{"formula": "Pb7 S6 Te1", "sg": "R-3m", "case": "bismuth at the lead position (Bi(Pb)) (site 1 of 4), 4.76% Bi", "xc": "hybrid DFT (HSE06)", "calculated widest gap near the Fermi level [eV]": 0.871, "calculated gap between filled and empty levels [eV]": 0.000}